Relaxed structures from a DFT study of the aqueous cleavage of the Si-Si bond of Si(SiH3)F2-SiH3 (a cluster model of silicon) by HF2⁻; 4 further explicit waters

They can include metastable forms and fragments. Learned potentials proposed many of the starting structures.

The products' complex (4 F, 15 H, 4 O and 3 Si atoms, charge -1, singlet), relaxed in B3LYP-D4 in a continuum of water:
26
pbc="F F F"
F 1.09 -0.823 0.722
Si 1.433 -0.808 -0.97
F 1.726 -0.817 -2.654
Si 3.68 -0.254 -0.599
Si 0.651 2.927 0.678
F 0.237 0.31 -1.185
F 0.85 -2.351 -1.073
O -2.983 0.889 1.083
O -2.569 -0.272 -1.386
O -1.331 -1.161 2.025
O -1.928 -2.714 -0.203
H 4.061 0.924 -1.424
H 4.003 0.051 0.82
H 4.545 -1.389 -1.028
H -0.251 3.186 -0.469
H 1.955 2.417 0.192
H 0.881 4.202 1.407
H 0.036 1.948 1.602
H -1.902 -0.396 1.783
H -2.937 0.528 0.163
H -2.418 -1.188 -1.047
H -1.665 0.064 -1.52
H -1.768 -2.26 0.66
H -0.457 -0.954 1.638
H -1.033 -2.835 -0.565
H -3.907 0.777 1.351

An intermediate (4 F, 15 H, 4 O and 3 Si atoms, charge -1, singlet), relaxed in B3LYP-D4 in a continuum of water:
26
pbc="F F F"
F 0.27 0.01 2.133
Si 0.782 1.375 1.313
F 2.296 1.298 2.166
Si 0.174 3.447 2.248
Si 1.931 1.042 -0.715
F -2.991 -1.974 0.145
F -0.806 1.386 0.48
O -2.176 -0.179 -1.188
O 0.953 -2.817 -1.134
O -0.491 -2.516 1.17
O -0.51 -1.37 -2.911
H 1.168 4.008 3.205
H -0.016 4.457 1.167
H -1.129 3.34 2.967
H 2.956 2.11 -0.892
H 1.072 1.046 -1.929
H 2.67 -0.254 -0.689
H -1.63 0.401 -0.606
H -1.55 -0.583 -1.856
H -2.645 -1.171 -0.45
H 1.807 -2.381 -0.988
H 0.462 -2.709 -0.278
H -0.234 -1.653 1.546
H -1.414 -2.385 0.865
H 0.047 -1.926 -2.305
H -0.994 -2.002 -3.464

The reactants' complex (4 F, 15 H, 4 O and 3 Si atoms, charge -1, singlet), relaxed in B3LYP-D4 in a continuum of water:
26
pbc="F F F"
F 1.13 1.439 0.965
Si 0.886 0.179 1.984
F 1.838 0.691 3.235
Si -1.283 0.189 2.879
Si 1.921 -1.792 1.242
F -0.491 -0.539 0.101
F -1.948 -2.41 -0.086
O 0.75 -0.457 -2.346
O -1.136 1.252 -3.521
O 2.744 1.286 -1.537
O -1.775 1.614 -0.888
H -1.832 -1.189 2.844
H -1.258 0.647 4.294
H -2.169 1.093 2.105
H 2.337 -1.678 -0.177
H 3.125 -2.089 2.065
H 0.967 -2.92 1.389
H -1.335 -1.63 0.006
H 0.116 0.089 -2.864
H 0.32 -0.547 -1.468
H -1.481 1.423 -2.609
H -1.853 0.789 -3.98
H 2.064 0.657 -1.881
H 2.407 1.516 -0.657
H -2.704 1.557 -0.618
H -1.341 0.829 -0.479

An intermediate (4 F, 15 H, 4 O and 3 Si atoms, charge -1, singlet), relaxed in B3LYP-D4 in a continuum of water:
26
pbc="F F F"
F 3.404 1.055 -0.331
Si 2.12 0.163 -0.745
F 2.456 -0.174 -2.284
Si 1.957 -1.702 0.633
Si 0.63 1.615 2.608
F 0.941 1.248 -0.79
F -2.357 2.166 -0.897
O -1.415 0.679 -2.907
O -2.05 -1.633 0.373
O -0.129 -1.264 -1.536
O -2.205 0.948 1.112
H 3.11 -1.691 1.566
H 0.685 -1.699 1.379
H 2.05 -2.902 -0.236
H 1.305 2.971 2.402
H 1.784 0.77 2.066
H 0.983 1.456 4.086
H -2.271 1.592 0.062
H -1.797 1.246 -2.193
H -2.178 0.36 -3.412
H -1.336 -1.591 -0.312
H -1.675 -2.165 1.091
H -0.595 -0.589 -2.1
H 0.062 -2.007 -2.127
H -1.336 1.172 1.614
H -2.146 -0.023 0.878

An intermediate (4 F, 15 H, 4 O and 3 Si atoms, charge -1, singlet), relaxed in B3LYP-D4 in a continuum of water:
26
pbc="F F F"
F 0.722 0.241 -1.434
Si 1.171 0.647 0.222
F -0.572 0.696 0.596
Si 1.623 1.071 2.562
Si 1.215 2.995 -0.366
F 1.122 -1.086 0.549
F 2.839 0.47 -0.212
O 0.029 -2.106 -2.426
O -2.082 -2.33 -1.002
O -2.738 0.134 -0.779
O -0.897 -2.629 1.249
H 3.07 1.212 2.944
H 1.014 2.359 3.044
H 1.096 0.054 3.538
H 1.524 3.334 -1.799
H -0.048 3.761 -0.087
H 2.257 3.758 0.404
H -1.915 0.437 -0.318
H 0.351 -1.232 -2.087
H -1.27 -2.298 -1.637
H -2.422 -1.359 -0.963
H -0.127 -1.978 -3.374
H -1.676 -2.503 -0.07
H -2.752 0.606 -1.627
H -0.144 -2.007 1.082
H -1.392 -2.246 1.99

An intermediate (4 F, 15 H, 4 O and 3 Si atoms, charge -1, singlet), relaxed in B3LYP-D4 in a continuum of water:
26
pbc="F F F"
F 1.096 -2.874 -0.598
Si 1.427 -1.552 -1.69
F 1.709 -0.289 -2.795
Si 2.193 -0.292 0.134
Si -0.276 3.352 -0.081
F -0.149 -1.638 -2.191
F 2.396 -2.553 -2.556
O -2.08 -0.51 1.108
O -1.946 0.322 -1.322
O -0.856 1.287 2.428
O -0.916 -2.81 1.224
H 2.273 1.164 -0.146
H 1.349 -0.498 1.339
H 3.566 -0.766 0.473
H -0.512 2.621 -1.413
H 1.109 3.878 -0.443
H -1.06 4.608 -0.456
H -0.653 1.987 1.716
H -1.563 0.19 1.676
H -2.035 -0.188 0.134
H -1.429 1.155 -1.309
H -1.376 -0.32 -1.787
H -0.522 -2.965 2.097
H 0.016 0.961 2.705
H -0.167 -2.858 0.59
H -1.593 -1.409 1.165
